crystal	space group	functional	enthalpy of formation [eV per atom]
Mg4AuIn3	P4/mmm	r2SCAN meta-GGA	-0.25
C16H11F3O	P-1	r2SCAN+rVV10	-0.27
Ta2Pd9Ga	P4/mmm	r2SCAN meta-GGA	-0.46
SrNb5O13	Pbcm	r2SCAN meta-GGA	-2.97
Tl3Mg2PaS6	C2/m	r2SCAN meta-GGA	-1.28
Cu5Zn4Al	P4/mmm	r2SCAN meta-GGA	-0.14
YCrB4	Pbam	r2SCAN meta-GGA	-0.70
HgFe2Cl8	C2/m	r2SCAN+U+rVV10	-0.91
ScHfFeCo	P4mm	r2SCAN meta-GGA	-0.20
Mo2Fe3B2	Cmmm	r2SCAN meta-GGA	-0.27
SrLa2Au2	P4/mbm	r2SCAN meta-GGA	-0.67
MnFe2InC	C2/m	r2SCAN meta-GGA	0.03
ScNi2Ga3	P6/mmm	r2SCAN meta-GGA	-0.53
Mg16InAl12	I-43m	r2SCAN meta-GGA	0.00
MnRhSe4	P2/m	r2SCAN+rVV10	-0.56
Ag3RhF8	C222	r2SCAN meta-GGA	-1.45
Ba2YPaO6	C2/m	r2SCAN meta-GGA	-3.64
La3Ru2Sn7	Cmmm	r2SCAN meta-GGA	-0.61
Ba6SbI3Br2	C2/m	r2SCAN+rVV10	-1.71
MgAu2Zn4	R-3m	r2SCAN meta-GGA	-0.25
RbLuSiS4	Pnma	r2SCAN+rVV10	-1.61
RuPtGa2	P4/mmm	r2SCAN meta-GGA	-0.52
LiBiSnCl6	P-31c	r2SCAN+rVV10	-1.40
Rb3TcH8	I-42m	r2SCAN meta-GGA	-0.29
NiCu3	Imm2	r2SCAN meta-GGA	0.04
Li2Sc2HfS6	C2/m	r2SCAN meta-GGA	-1.96
C9H16N2O6	Cc	r2SCAN+rVV10	-0.51
YZn12	I4/mmm	r2SCAN meta-GGA	-0.21
Sc6GaSi2	Immm	r2SCAN meta-GGA	-0.62
K8Cr4UO18(NO3)2	P-1	r2SCAN meta-GGA	-1.97
LuIr2	Fd-3m	r2SCAN meta-GGA	-0.88
Y2Pd2In	C2/c	r2SCAN meta-GGA	-0.87